Zr2TaSi2 (zirconium tantalum silicide) [P4/mbm, tetragonal] was studied in r²SCAN, where its atomic volume equals 17.6 Å^3/atom.